When W2NbC2Si (#38) is calculated with optPBE-vdW, the average DOS within approximately ±0.2 eV of the Fermi level is 0.434 states/eV per atom.

When Ga2NAs (#156) (biaxially strained by +0.5% in the (11-20) plane) is calculated with LDA, the E_strain is 0.255 meV atom⁻¹ and the average in-plane normal stress (+ tensile, − compressive) is 0.842 GPa.